Simulation summary

ZnCaO₂ (Pmmn) / MS0 (remark: doubtful: it includes the strain energy of another functional's geometry) / E_f: -2.20 eV/atom
PbGe₈Si₃ (P3m1) / SCAN (remark: doubtful: it includes the strain energy of another functional's geometry) / E_f: 0.13 eV/atom
Pt₂TiLaGe₂ (P-3m1) / BLYP (remark: doubtful: it includes the strain energy of another functional's geometry) / E_f: -0.85 eV/atom
Tl₂Fe₂As (Fmm2) / PBE / E_f: 0.37 eV/atom